Q: What does DFT-r2SCAN give for an In atom (bonded to 5 O; to 6 O without the defect; 2.23 Å from the defect) at an O vacancy (charge +2; the missing O was bonded to 3 In and 1 Zn; nearest metals In at 2.0 Å, Zn at 2.2 Å, In at 2.2 Å, In at 2.9 Å and Zn at 3.1 Å) in amorphous In-Ga-Zn-O (In:Ga:Zn = 10:1:1) (remark: such values missed their lab check, which had only other elements; a learned potential made the glass; includes a lasting rearrangement of the glass)?
A: The ¹¹⁵In NMR quadrupolar coupling parameter C_Q is 120 MHz and the quadrupolar asymmetry is 0.21.

Task: estimate the DFT-HSE06 result for Ca at the Ga position complexed with Cl at the O position (CaGa–ClO) in monoclinic Ga2O3 (charge +2, spin 1, on the Ga site with 4 O at a mean 1.84 Å and the O site with 3 Ga at a mean 1.91 Å, about C1 symmetry, nucleus: Cl with 2 Ga at 2.36 Å and 1 Ca at 2.60 Å, part of the defect, 3.13 Å from the atom with the most spin) (remark: the isotropic part lacks core polarization; in a test radical the isotropic part was over 25% off the all-electron value).
Answer: a_iso(³⁵Cl) 0.16 MHz and A_aniso(³⁵Cl) (A∥ = A_iso + 2A_aniso) 0.76 MHz

Q: What does rev-vdW-DF2 give for the reaction IrCl3* → IrCl2* + Cl* on Si-terminated IrSi(011) (axes b < a < c) precovered with 3.8 N(CH3)2 per nm² (1.57 nm² surface supercell) (remark: the saddle has no imaginary mode on a rigid slab; the layer rearranges into a higher form than its reference, and a lower one may exist; an earlier saddle may be higher)?
A: The breaking Ir-Cl bond distance at the TS is 3.38 angstrom, the Bader charge on the adsorbate in the transition state (net) is -1.86 e and the ZPE correction to E_a,fwd is 0.00 eV.

Q: What does r2SCAN+rVV10//rev-vdW-DF2 give for the reaction Rh(acac)(CO)2* → Rh(acac)(CO)* + CO* on Rh(211) precovered with 4.5 Si per nm² (1.78 nm² cell, acac: acetylacetonate) (remark: the same calculation in rev-vdW-DF2 missed its lab check on clean surfaces' barriers; the slab's lower magnetic state isn't used; it binds differently on the clean surface)?
A: The transition-state destabilization relative to the clean surface, both energies referenced to the gas (positive = less stable) is 1.11 eV.

Task: estimate the HSE06 on r2SCAN geometries result for an O atom (bonded to 1 Ga and 3 Zn; 2.55 Å from the defect) (the lower in coupling of 2 such) at an O vacancy with one H 2.4 Å away (charge -1; as H on metal; the missing O was bonded to 4 Zn; the metals nearest to the vacant site are Zn at 1.6 Å, Zn at 1.6 Å, Zn at 1.8 Å, Zn at 2.3 Å and Zn at 3.2 Å) in a-GaZnO (Ga:Zn = 1:5) (remark: such values missed their lab check; a learned potential made the glass; the structure isn't a minimum in HSE06; it may ionize in a larger cell; metals trap two of the electrons, and in HSE06 such forms are almost never as stable as charge +1).
Answer: C_Q(¹⁷O) 2.80 MHz

Task: estimate the r2SCAN+rVV10 on rev-vdW-DF2 geometries result for an ordered monolayer of the carboxylic acid C12H25NO2 (R-COOH → RCOO* + H*, R = 11-aminoundecyl, H* on a surface anion) on bare monoclinic HfO2(-111) (remark: this kind of calculation missed its lab check).
Answer: coverage Γ with the lowest energy per adsorbed molecule (2.29 or 4.58) 2.29 molecules/nm²

Q: What does RPBE//r2SCAN+rVV10 give for the removal of one surface atom as GaF3(g) on GaN(10-10) terminated with one F per top Ga and one H per top N, after adsorption of 1.0 HF per nm² (surface unit cell of 0.99 nm²) (remark: not checked against measurements; an upper bound)?
A: The energy cost of removal at the easiest site found, with any ligands abstracted from the surface is 2.75 eV.

Task: estimate the DFT-HSE06 result for Hf at the In position complexed with Zn at the In position (HfIn–ZnIn) in bixbyite In2O3 (space group Ia-3) (charge +1, spin 1/2, on the In site with 6 O at a mean 2.19 Å and the In site with 6 O at a mean 2.19 Å, about C1 symmetry, nucleus: O with 1 Zn at 2.06 Å and 3 In at 2.24 to 2.34 Å, 2.6 Å from the atom with the most spin) (remark: a lower, rearranged state exists).
Answer: principal component of A(¹⁷O) with the smallest absolute value 11.8 MHz, intermediate-magnitude principal value of the ¹⁷O hyperfine tensor 12.2 MHz, oxygen-17 hyperfine interaction tensor eigenvalue farthest from zero -155 MHz and core spin-polarisation contribution to A_iso(¹⁷O) 49.0 MHz

Q: What does r2SCAN+rVV10 give for the band of the O-H stretch of weakly hydrogen-bonded OH bonded to Si (the higher in wavenumber of 2 such; 2 modes per cell) at the reacting site before the step O-H* + Hf(NEt2)4 → O-Hf(NEt2)3* + HNEt2 on α-cristobalite SiO2(101) with 4.9 single silanols per nm² (1.6 nm² cell) (remark: not checked against measurements)?
A: The per-cell infrared absorption intensity for light polarized normal to the surface is 8.9 km/mol.

Q: What does DD-PBE0 on HSE06 geometries give for S at the N position complexed with Ti at the Al position (SN–TiAl) in AlN (charge +1, spin 1/2, about Cs symmetry, nucleus: Al with 4 N at 1.86 to 1.94 Å, 2.76 Å from the atom with the most spin, mean of 2 alike) (remark: the isotropic part lacks core polarization)?
A: The isotropic hyperfine parameter a for ²⁷Al is 12.9 MHz and the ²⁷Al dipolar hyperfine coupling b (A_∥ = a_iso + 2b) is -0.46 MHz.

Task: estimate the DFT (LDA) result for sphalerite-type AlN with In and Gd occupying 12.5% and 12.5% of the cation sublattice, respectively (zero stress, one Al36In6Gd6N48 special quasirandom structure (SQS)) (remark: not checked against measurements).
Answer: ΔE relative to wurtzite 49.7 meV per formula unit

Q: What does binary-encounter-Bethe (BEB) theory on G0W0 levels//ωB97X-D3(BJ) give for gaseous PtMe (name: methylplatinum) (remark: not checked against measurements)?
A: The Maxwellian electron-impact ionization rate coefficient at T_e = 2 eV is 7.9e-16 m³/s, the Maxwellian electron-impact ionization rate coefficient at T_e = 3 eV is 4.9e-15 m³/s, the Maxwellian electron-impact ionization rate coefficient at T_e = 5 eV is 2.5e-14 m³/s and the Maxwellian electron-impact ionization rate coefficient at T_e = 10 eV is 1e-13 m³/s.

Q: What does ωB97M-V//ωB97X-D3(BJ) give for the reactant complex of the gas-phase protolysis Pt(MeCp)(CH3)2F + HF → Pt(MeCp)(CH3)F2 + CH4 (spin-zero state) (remark: not checked against measurements)?
A: The enthalpy relative to the separated reactants at 298 K is -67.9 kJ/mol.

Task: estimate the binary-encounter-Bethe (BEB) theory on G0W0 levels//ωB97X-D3(BJ) result for gaseous ZnEt(NEt2) (name: (diethylamido)(ethyl)zinc) (remark: not checked against measurements).
Answer: total electron impact ionisation cross-section at 8 eV 0.0700 Å², total electron impact ionisation cross-section at 10 eV 0.536 Å², total electron impact ionisation cross-section at 12 eV 1.24 Å², total electron impact ionisation cross-section at 15 eV 3.56 Å², total electron impact ionisation cross-section at 20 eV 8.46 Å² and total electron impact ionisation cross-section at 30 eV 15.7 Å²

Q: What does rev-vdW-DF2 give for the band of the rock of CH3 bonded to N (mixed with the antisymmetric N-C stretch of CH3 bonded to N; the 2nd highest in wavenumber of 3 such; 2 modes per cell) at the reacting site after the step SiMe3(NMe2) → SiMe3* + NMe2* on p(2×2)-O on Ru(0001) at a quarter monolayer in hcp hollows (1.0 nm² supercell) (remark: such values missed their lab check in r2SCAN+rVV10; the product may have lower forms)?
A: The intensity-weighted mean harmonic frequency is 1100 cm⁻¹.

Q: What does HSE06-D3(BJ)//r2SCAN+rVV10 give for the etch step H(g) → H (on its neighbour Si), with the surface's Ge-Si parted (the first reaction of H• near the Ge-Si back bond of (*Si)2(*SiF)GeF) on Si0.5Ge0.5(100) 2×1 with a single F bonded to each dimer atom (near the site: one Si atom starts bonded to Si at 2.35, Ge at 2.39, Ge at 2.40, Ge at 2.40 Å, 1.22 nm² cell) (remark: not checked against measurements; one random arrangement of the alloy)?
A: The reaction energy from the separated reactants to the product is -1.10 eV.

Q: What does transition-state theory with Eckart tunneling on CCSD(T)//ωB97X-D3(BJ) give for the gas-phase ligand exchange WH2F4 + AlH3 → WH3F3 + AlH2F (remark: not checked against measurements; in ωB97M-V at 300 °C it's limited by collisions, so only an upper bound; part of the path wasn't followed, so the barrier may be higher; overstated, as the saddle lies below the reactants; the pair may be trapped as a complex; its basis overbinds saddles with such heavy atoms, so the barrier is probably too low)?
A: The log10 of the high-pressure-limit rate constant (cm³ molecule⁻¹ s⁻¹) at 100 °C is -9.4, the log10 of the high-pressure-limit rate constant (cm³ molecule⁻¹ s⁻¹) at 200 °C is -9.3, the log10 of the high-pressure-limit rate constant (cm³ molecule⁻¹ s⁻¹) at 300 °C is -9.4 and the log10 of the high-pressure-limit rate constant (cm³ molecule⁻¹ s⁻¹) at 400 °C is -9.6.

Task: estimate the r2SCAN+rVV10 on rev-vdW-DF2 geometries result for an ordered monolayer of the alkyne C6H10 (R-C≡CH → RCC* + ½ H2, R = butyl) on pristine (111) facet of Pt (molecular coverage 4.28 nm⁻², 2 per periodic cell) (remark: not checked against measurements; includes a rearrangement of the surface).
Answer: SAM formation energy per molecule vs the unfunctionalized surface and gas-phase precursor (negative if exothermic) -1.80 eV

Q: What does rev-vdW-DF2 on r2SCAN+rVV10 geometries give for one Cl2 molecule in amorphous GeS2 (at one cell's lowest site, centred 1.41 Å from the nearest atom of the undisturbed glass, closest contact Cl to S 2.76 Å) (remark: not checked against measurements; a learned potential made the glass; for the intact gas, which may also react with the glass)?
A: The incorporation energy relative to the isolated gas species (negative if bound) is -0.56 eV.

Task: estimate the DFT-r2SCAN result for a Zn atom (bonded to 5 O; 3.09 Å from the defect) at an O vacancy with one H 2.1 Å away (charge -1; as H on metal; the missing O was bonded to 3 In and 1 Zn; the metals nearest to the vacant site are Zn at 1.7 Å, In at 1.7 Å, In at 2.1 Å, In at 2.6 Å and Zn at 3.6 Å) in amorphous In-Ga-Zn-O (In:Ga:Zn = 2:1:2) (remark: such values missed their lab check; a learned potential made the glass; it may ionize in a larger cell; metals trap two of the electrons, and in HSE06 such forms are almost never as stable as charge +1; the sign means little, as η is near 1).
Answer: QCC C_Q for Zn-67 19.1 MHz and quadrupolar asymmetry 0.96

Q: What does DFT-HSE06 give for Ga on Sn's site next to interstitial H in rutile SnO2 (space group P42/mnm) (charge +1, spin 1/2, about C1 symmetry, nucleus: Sn with 6 O at 2.00 to 2.18 Å, 2.18 Å from the atom with the most spin) (remark: the isotropic part lacks core polarization)?
A: The a_iso(¹¹⁹Sn) is 113 MHz and the axial component b of the tin-119 hyperfine tensor (A∥ = A_iso + 2b) is 4.83 MHz.

Q: What does ωB97M-V//r2SCAN+rVV10 give for the ligand transfer F* + Hacac → acac* + HF, which hands acac to a top Ba atom (originally bonded to 7 F) on BaF2(111) (1.48 nm² cell) (remark: r2SCAN+rVV10 missed its lab check on barriers; a lower path may exist)?
A: The E_a from the adsorbed state is 0.79 eV, the apparent activation barrier relative to the separated reactants is -0.10 eV, the reverse activation barrier relative to the adsorbed products is 0.45 eV and the highest overall barrier between any state and a later state, with the desorption step counted is 1.04 eV.

Task: estimate the DFT-PBEsol result for Ir at the coincidence interface of Cu(111) with bcc Ta(110) (one solute atom per 0.78 nm², matched at 14:10 surface cells, rotated by 10.2°, Ta strained by 3.1% and -2.7%) (remark: not checked against measurements; an idealized interface, with no sites tried inside the Ta).
Answer: segregation energy at the most stable site, relative to a substitutional site in bulk Cu (negative = favorable segregation) -1.13 eV

Task: estimate the G0W0@ωB97X-D3(BJ)//ωB97X-D3(BJ) result for gaseous Ge(OH)(Me-amd) (name: (N,N'-dimethylacetamidinato)(hydroxo)germanium) (remark: not checked against measurements).
Answer: vertical ionization energy from occupied level 18 (counted from the HOMO, degenerate levels as one) 21.5 eV, vertical ionization energy from occupied level 19 (counted from the HOMO, degenerate levels as one) 23.4 eV, vertical ionization energy from occupied level 20 (counted from the HOMO, degenerate levels as one) 24.2 eV, vertical ionization energy from occupied level 21 (counted from the HOMO, degenerate levels as one) 26.8 eV, vertical ionization energy from occupied level 22 (counted from the HOMO, degenerate levels as one) 29.4 eV and vertical ionization energy from occupied level 23 (counted from the HOMO, degenerate levels as one) 29.7 eV

Q: What does HSE06+D3(BJ) give for V_Se with an added F in the near-interface region of amorphous Al2O3 on a WSe2 monolayer (within 1L WSe2, 1.6 Å away from interface no. 1) (remark: one site in one model; one charge is only metastable; includes a wider rearrangement of the stack; this method missed its lab check)?
A: The ε(0/-1) − E_VBM (monolayer WSe2) is -0.22 eV.

Task: estimate the rev-vdW-DF2//r2SCAN+rVV10 result for the etch reaction CuO(s) + 2 HCl(g) + PMe3(g) → CuCl2(PMe3)(g) + H2O(g) of crystalline CuO (space group P21/c) (remark: only r2SCAN+rVV10 has a lab check's verdict; r2SCAN+rVV10 distorts this crystal's cell).
Answer: energy of the overall reaction per atom removed -1.39 eV

Task: estimate the rev-vdW-DF2 result for the band of the symmetric C-H stretch of CH3 bonded to Al (one mode per cell) at the reacting site after the step O-H* + O-AlMe2* → (O)2AlMe* + CH4 (earlier: AlMe3 monomer binds at O-H and loses Me as CH4) on OH-terminated amorphous InGaZnO4 (6.9 OH nm⁻²) (1.2 nm² supercell) (remark: not checked against measurements; one small patch, and a learned potential made the glass; the product may have lower forms).
Answer: per-cell infrared absorption intensity for light polarized normal to the surface 2.0 km/mol

Task: estimate the PBEsol on HSE06 geometries result for Sc at the Hf position complexed with a H interstitial (Sc_Hf–H_i) in HfZrO4 (space group Pc) (polar orthorhombic phase, Hf and Zr in alternate (001) planes, charge -1, spin 1/2, about C1 symmetry, nucleus: Zr with 7 O at 2.06 to 2.30 Å, with the most spin) (remark: hardly checked against measurements for such a metal; this charge is never the stable one; much of the isotropic part may be the PAW potential's error; the isotropic part is numerically unsure by about 3 MHz; the orbital term is left out, and may be large; the isotropic part lacks core polarization).
Answer: isotropic component of the ⁹¹Zr hyperfine tensor 26.2 MHz

Task: estimate the r2SCAN with semicore states result for an O atom (bonded to 1 In, 1 Ga and 1 Zn at 1.81 to 2.12 Å) in amorphous In-Ga-Zn-O (In:Ga:Zn = 2:1:3) (melt-quench model no. 4, without defects) (remark: such values missed their lab check; a learned potential made the glass).
Answer: C_Q(¹⁷O) 4.46 MHz

Q: What does DFT-HSE06 give for Mg on Zr's site next to a vacancy of O in monoclinic ZrO2 (space group P21/c) (charge +1, spin 1/2, on the O site with 3 Zr at a mean 2.09 Å, about C1 symmetry, nucleus: O with 3 Zr at 2.05 to 2.20 Å, 2.6 Å from the atom with the most spin) (remark: this charge is never the stable one; the sign means little, as η is near 1)?
A: The ¹⁷O quadrupole coupling constant is -1.38 MHz and the η_EFG is 0.95.

Task: estimate the r2SCAN+rVV10//rev-vdW-DF2 result for SiHCl2 adsorbed on Si-terminated MnP-type RhSi(011) (axes b < a < c) precovered with 4.4 PF3 per nm² (1.58 nm² surface supercell) (remark: the same calculation in rev-vdW-DF2 missed its lab check on clean surfaces).
Answer: E_form (ref. HCl(g), SiH4(g), H2(g)) -2.04 eV

Task: estimate the TASK result for O interstitial near the amorphous HfO2/amorphous In3GaZn2O8 interface (a-HfO2, 1.0 Å from interface 1, neighbours 2 Hf + 1 O + 1 Zn at q = +2, 1 Hf + 1 In + 1 Zn at q = -2) (remark: one site in one model; a metastable level in HSE06; the same calculation in HSE06 missed its lab check).
Answer: ε(0/-1) − E_VBM, a-In3GaZn2O8 0.65 eV